DFT results

Crystal	Space group	Case	Functional	E_f [eV atom⁻¹]
Co4Si3	R-3	-	DFT (r2SCAN)	-0.36
tetragonal ZnBiLaO4	P4/nmm, no. 129	-	r2SCAN+rVV10	-2.16
AuBi2S	P4/mmm	no spin	r2SCAN+rVV10	-0.08
hexagonal MoCuO3	P-6m2, no. 187	-	DFT (r2SCAN)	-1.43
triclinic GeWO5	P-1, no. 2	-	r2SCAN+rVV10	-2.09
MoO	P-1	-	DFT (r2SCAN)	-1.51
trigonal Pt2Co4Ba	P-3, no. 147	-	DFT (r2SCAN)	-0.33
tetragonal NbSnSrN3	I4mm, no. 107	-	DFT (r2SCAN)	-0.75
tetragonal SnZrGe	P4/nmm, no. 129	-	DFT (r2SCAN)	-0.39
tetragonal NbFeMnBa4SbO12	P4_2mc, no. 105	-	DFT (r2SCAN)	-2.64
monoclinic Zn2S3	P2_1, no. 4	-	r2SCAN+rVV10	-0.75
triclinic ZrFe2Ag2O5	P1, no. 1	-	r2SCAN+U	-1.91
monoclinic Fe3La2O7	P2_1, no. 4	-	DFT (r2SCAN)	-2.48
Y2Cr2S5	Pca21	-	r2SCAN+rVV10	-1.73
CoBTe3	C2/m	-	r2SCAN+rVV10	-0.04
ScTi3Mn4	Im-3m	no spin	DFT (r2SCAN)	0.17
triclinic ScLaSr2O5	P1, no. 1	-	DFT (r2SCAN)	-3.40
orthorhombic FeAg2O4	Fddd, no. 70	-	DFT (r2SCAN)	-0.63
triclinic Zn2SnO6C	P-1, no. 2	-	r2SCAN+rVV10	-1.65
zinc-blende GeC	F-43m, no. 216	-	DFT (r2SCAN)	0.37
rhombohedral WVSrBaO6	R-3m, no. 166	-	hybrid DFT (HSE06)	-2.75
monoclinic MoVY2O6	P2_1/c, no. 14	-	hybrid DFT (HSE06)	-2.98
rhombohedral Cs6O4N10	R-3c, no. 167	-	r2SCAN+rVV10	-0.58
hexagonal Fe8Mn3Th3B4	P6/mmm, no. 191	-	DFT (r2SCAN)	-0.17